triclinic Zr<sub>2</sub>Mo<sub>2</sub>C<sub>3</sub> (P-1, No. 2) was studied in LDA, where its average DOS within approximately ±0.4 eV of the Fermi level equals 0.454 states/eV per atom.
Within PBEsol, Hf<sub>W</sub> (6-fold site) in trigonal Zr<sub>3</sub>W<sub>3</sub>Al<sub>2</sub>C<sub>4</sub> (P-3m1, No. 164) (site fraction 1/12) is found to have an average DOS within approximately ±0.4 eV of the Fermi level of 0.354 states/eV per atom.
tetragonal Y<sub>2</sub>PtNiC (P4/mmm, No. 123) was studied in r2SCAN, where its average DOS within approximately ±0.4 eV of the Fermi level equals 0.463 states/eV per atom.
Within LDA, cubic V<sub>6</sub>CoRh (Pm-3, No. 200) is found to have an average DOS within approximately ±0.4 eV of the Fermi level of 1.056 states/eV per atom.
hexagonal Nb<sub>2</sub>GaN (P6<sub>3</sub>/mmc, No. 194) was studied in optB86b-vdW, where its average DOS within approximately ±0.4 eV of the Fermi level equals 0.498 states/eV per atom.
Within OFR2, orthorhombic Cu<sub>3</sub>BiSe<sub>4</sub> (Pmn2<sub>1</sub>, No. 31) is found to have an average DOS within approximately ±0.4 eV of the Fermi level of 0.642 states/eV per atom.
Within mBEEF, Ga<sub>Si</sub> in Ti<sub>2</sub>CSi MAX phase (x_Ga = 25%) is found to have an average DOS within approximately ±0.4 eV of the Fermi level of 0.371 states/eV per atom.
tetragonal YNiAl<sub>5</sub> (P4/mmm, No. 123) was studied in optB86b-vdW, where its average DOS within approximately ±0.4 eV of the Fermi level equals 0.336 states/eV per atom.
Ge substituting for Al (14-fold site) in V2Al3 (C2/m) (5.56% Ge) was studied in LDA (remark: doubtful: the average over energy may be far from the value at the Fermi level itself, and can even change the other way), where its average DOS within approximately ±0.4 eV of the Fermi level equals 0.502 states/eV per atom.
Within SG4, Bi<sub>P</sub> (next to 6 Nb) in triclinic Ta<sub>3</sub>Nb<sub>5</sub>As<sub>3</sub>P<sub>5</sub> (P1, No. 1) (site fraction 1/10) is found to have an average DOS within approximately ±0.4 eV of the Fermi level of 0.253 states/eV per atom.
Ni<sub>Fe</sub> in tetragonal MnFe<sub>2</sub>Co<sub>9</sub> (P4/mmm, No. 123) (x_Ni = 12.5%) was studied in PBEsol (remark: doubtful), where its average DOS within approximately ±0.4 eV of the Fermi level equals 1.225 states/eV per atom, its spin polarization near the Fermi level equals -31.33 %, its net spin magnetic moment per cell equals 67.2 μ_B and its largest on-site spin moment equals 2.534 μ_B.
Within SOGGA11, Rh7Ga (Fm-3m) is found to have an average DOS within approximately ±0.4 eV of the Fermi level of 1.096 states/eV per atom.
La2AgAl7 (P-4m2) was studied in AM05, where its average DOS within approximately ±0.4 eV of the Fermi level equals 0.376 states/eV per atom.
Neutral V<sub>La</sub> in triclinic LaTiO<sub>3</sub> (P-1, No. 2) (30-atom simulation cell) was studied in HSE06, where its average DOS within approximately ±0.4 eV of the Fermi level equals 0.115 states/eV per atom.
Ti<sub>Sc</sub> in hexagonal ScS (P6<sub>3</sub>/mmc, No. 194) (site fraction 1/18) was studied in PBEsol, where its average DOS within approximately ±0.4 eV of the Fermi level equals 0.607 states/eV per atom, its spin polarization near the Fermi level equals 0.29 %, its net spin magnetic moment per cell equals 0.632 μ_B and its largest on-site spin moment equals 0.420 μ_B.
Within r2SCAN, S<sub>N</sub> (site 4 of 7) in rhombohedral Zr<sub>2</sub>Ti<sub>2</sub>Cr<sub>3</sub>N<sub>7</sub> (R3m, No. 160) (x_S = 4.76%) is found to have an average DOS within approximately ±0.4 eV of the Fermi level of 0.281 states/eV per atom, a spin polarization near the Fermi level of -9.34 %, a net spin magnetic moment per cell of 22.18 μ_B and a largest on-site spin moment of 2.536 μ_B.
orthorhombic Sc<sub>2</sub>IrInO<sub>8</sub> (Cmmm, No. 65) was studied in HISS, where its average DOS within approximately ±0.4 eV of the Fermi level equals 0.020 states/eV per atom.
Within r2SCAN+rVV10, neutral V<sub>Te</sub> (site 7 of 7) in monoclinic TiMo<sub>3</sub>STe<sub>7</sub> (Pm, No. 6) (24-atom simulation cell) is found to have an average DOS within approximately ±0.4 eV of the Fermi level of 0.492 states/eV per atom.
Rh<sub>Ti</sub> (15-fold site) in hexagonal Ti<sub>5</sub>Ge<sub>3</sub> (P6<sub>3</sub>/mcm, No. 193) (site fraction 1/20) was studied in r2SCAN+SOC, where its average DOS within approximately ±0.4 eV of the Fermi level equals 0.717 states/eV per atom.
Within LDA, Ru substituting for Al in Al (I4/mmm) (6.25% Ru) is found to have an average DOS within approximately ±0.4 eV of the Fermi level of 0.435 states/eV per atom.
Sb<sub>Ta</sub> in trigonal K<sub>3</sub>HfTa<sub>2</sub>O<sub>9</sub> (P-3m1, No. 164) (site fraction 1/6) was studied in optB88-vdW, where its average DOS within approximately ±0.4 eV of the Fermi level equals 0.386 states/eV per atom.
Zr5GaSn2 (C2/c) was studied in MS1, where its average DOS within approximately ±0.4 eV of the Fermi level equals 0.915 states/eV per atom.
Within HSE06, Pb<sub>Bi</sub> in monoclinic Y<sub>4</sub>GeBiSe<sub>2</sub> (P2/m, No. 10) (site fraction 1/4) is found to have an average DOS within approximately ±0.4 eV of the Fermi level of 0.212 states/eV per atom.
hexagonal Zr<sub>5</sub>Sn<sub>4</sub> (P6<sub>3</sub>/mcm, No. 193) was studied in r2SCAN, where its average DOS within approximately ±0.4 eV of the Fermi level equals 0.550 states/eV per atom.
Within SOGGA11, tetragonal MnGaGe (P4/nmm, No. 129) is found to have an average DOS within approximately ±0.4 eV of the Fermi level of 0.664 states/eV per atom, a spin polarization near the Fermi level of -15.90 % and a largest on-site spin moment of 2.142 μ_B. When MnGaGe (P4/nmm) is measured, the ordered moment is 1.66 μB (Cu2Sb type, for Mn, M(I) site).
Neutral V<sub>Ti</sub> in tetragonal TiTaGe (I4/mmm, No. 139) (30-atom simulation cell) was studied in HISS, where its average DOS within approximately ±0.4 eV of the Fermi level equals 0.470 states/eV per atom.
Within r2SCAN, neutral Al<sub>Nb</sub> in hexagonal Nb<sub>2</sub>NiAl<sub>3</sub> (P6<sub>3</sub>/mmc, No. 194) (36-atom simulation cell) is found to have an average DOS within approximately ±0.4 eV of the Fermi level of 0.482 states/eV per atom.
Within rev-vdW-DF2, triclinic Pd<sub>2</sub>Au<sub>8</sub>Al (P-1, No. 2) is found to have an average DOS within approximately ±0.4 eV of the Fermi level of 0.374 states/eV per atom.
Within TPSS, tetragonal PdCd (P4/mmm, No. 123) is found to have an average DOS within approximately ±0.4 eV of the Fermi level of 0.290 states/eV per atom.
Within WC, monoclinic Ag<sub>3</sub>In (C2/m, No. 12) is found to have an average DOS within approximately ±0.4 eV of the Fermi level of 0.307 states/eV per atom.
Neutral V<sub>Cu</sub> in tetragonal Pt<sub>2</sub>CuIn (I4/mmm, No. 139) (32-atom simulation cell) was studied in PBEsol, where its average DOS within approximately ±0.4 eV of the Fermi level equals 0.322 states/eV per atom.
Al substituting for Si (next to 6 Sc and 3 Zr) in ScZrSi (P31m) (1 in 18) was studied in PBEsol, where its average DOS within approximately ±0.4 eV of the Fermi level equals 1.078 states/eV per atom.